Computed values

When triclinic CsCoCl4 (P-1) is calculated with r²SCAN+rVV10, the energy of formation is -1.44 eV per atom.
We ran DFT-r2SCAN on ThSb2 (P4/nmm) and found that its density is 8.82 g/cm³, its energy above competing phases is -61 meV/atom, its cohesive energy is 4.60 eV/atom and its states at Fermi level is 0.34 per eV per atom.